Calculated properties

HZO in Pc, #7, Co dopant on a Hf site, polar orthorhombic phase, Hf and Zr in alternate (001) planes, charge 0, spin 5/2, about C1 symmetry, nucleus: Co with 6 O at 1.96 to 2.09 Å, part of the defect and with the most spin by DD-PBE0 on HSE06 geometries (remark: transition-metal guests' couplings missed their lab check; a lower, rearranged state exists; the orbital term is left out, and may be large) => isotropic HFC a$_{iso}$ for cobalt-59 -140 MHz, axial hyperfine interaction constant b for Co-59 (A∥ = a + 2b) 34.2 MHz